First-principles data

1. transition state in the aqueous cleavage of the Si-Br bond of Si(SiH3)3-Br (a cluster model of silicon after a halogen's etch) by acid hydrolysis with H3O⁺, no further explicit waters, etchant at 1 mol/L, direct path with no adduct; at this point: Si-O forms, Si-Br breaks and H transfer: ωB97M-V/SMD//B3LYP-D4 Wiberg bond index of the Si–Br bond to the leaving group 0.12, IAO net charge q(Si) of the central atom 0.30 e, IAO atomic charge on the departing Br atom -0.55 e, Si-O Wiberg bond order (forming bond) 0.15